DFT results

We ran PBE force theorem, Monte Carlo on CsFeO2 in #122 (transition: Néel) and found that its Néel temperature by the force theorem is 1614 K.
When CoFeF6 in #14 is calculated with r2SCAN+U, the computed band gap is 2.5 eV.
When LiCuZnSi in F-43m is calculated with DFT-r2SCAN, the density is 5.37 g/cm³, the energy above competing phases is 109 meV/atom, the cohesive energy is 3.00 eV/atom and the states at Fermi level is 0.14 per eV per atom.
We ran DFT-r2SCAN on Sr3Cr2W2O12 in #115 and found that its volume is 12 Å³ per atom.
We ran r2SCAN+rVV10 on RhSnS in #14 and found that its formation energy is -0.6 eV per atom.
We ran r2SCAN+U+rVV10 on FeCl2 in #137 and found that its largest atomic moment is 3.50 μB, its magnetisation is 0.00 T and its lead of parallel spins over the best other order is -23 meV per magnetic atom. Experiment gives FeCl2 (hexagonal, R-3m) an ordered moment of 4.4 μB (for Fe, neutron diffraction). Experiment gives FeCl2 (phase not stated) a saturation magnetisation of 0.758 T (single crystal, along c, 1.3 K, field-induced saturation of a metamagnet).
When NbNI in #129 is calculated with r2SCAN+rVV10, the net magnetic moment is 0.0 μB per atom.
We ran DFT-r2SCAN on HfHg in I41/amd and found that its formation energy is 0.0 eV per atom.
When Li2AgO2 in Immm is calculated with DFT-r2SCAN, the volume is 11 Å³ per atom.
We ran PBEsol, harmonic on TaPt2 in #139 and found that its lowest optical phonon at Γ (negative if imaginary) by PBEsol is 113 cm⁻¹, its highest phonon at Γ without the LO shift by PBEsol is 179 cm⁻¹, its lowest phonon among the waves that double the cell (negative if imaginary) by PBEsol is -43 cm⁻¹, its most imaginary phonon (negative, or 0 if there is none) by PBEsol is -43 cm⁻¹ and its top of the phonon spectrum by PBEsol is 189 cm⁻¹.
We ran DFT-r2SCAN on Cu2AsP3 in P-1 and found that its density is 4.85 g/cm³, its energy above competing phases is 12 meV/atom and its cohesive energy is 3.59 eV/atom.
When Al3O4F in #63 is calculated with DFT-r2SCAN, the formation energy is -3.3 eV per atom.
We ran DFT-r2SCAN on L10 CrPd and found that its density is 9.03 g/cm³, its energy above competing phases is -32 meV/atom, its cohesive energy is 3.94 eV/atom and its states at Fermi level is 1.00 per eV per atom.
When GdPtSn in Pnma is calculated with DFT-r2SCAN (remark: the magnetic order is undecided), the net magnetic moment is 0.0 μB per atom.
We ran DFT-r2SCAN on Sc2OsAl3 in #194 (non-spin-polarized) and found that its computed band gap is 0.0 eV.
We ran DD-r2SCANH with spin-orbit coupling on NaAuO in I4/mmm and found that its computed band gap is 2.6 eV.